crystal, case, method, remark, "core-level Hf 4f7/2 binding energy (from the vacuum level of the adsorbate-free surface, calibrated to one measured line) [eV]"
bare monoclinic HfO2(-111), "surface Hf atom (bonded to 6 O, and to N of the adsorbate; 0.9 Å below the adsorbate-free surface's top heavy atom; one of 2 alike) beside intact adsorbed Sn(NMe2)4, coverage 0.76 per nm²", PBEsol ΔSCF on r2SCAN+rVV10 geometries, "its lab check passed, but had no case like this; its calibration, in a metal, may not carry over; less sure for a transition metal in a compound", 21.01